DFT results

KCoO2 (#129), +1% biaxial strain parallel to (001) by r2SCAN (remark: not the ground state) -> highest spin magnetic moment among all atomic sites 2.798 Bohr magnetons, energy difference ΔE with respect to the unstrained lattice 1.711 meV atom⁻¹, average of the two in-plane principal stresses (tension taken as positive) 1.888 GPa
CsCuAlF6 (C2), on the lattice of CsAgAlF6 by PBEsol -> highest spin magnetic moment among all atomic sites 0.712 Bohr magnetons
CsRbNiO2 (Cmcm) by BEEF-vdW -> highest spin magnetic moment among all atomic sites 1.202 Bohr magnetons, enthalpy of mixing ΔH_mix from the I4/mmm end members Cs2NiO2 and Rb2NiO2 6.878 meV atom⁻¹
SrVO2 (#12) by vdW-DF-C09 -> highest spin magnetic moment among all atomic sites 2.222 Bohr magnetons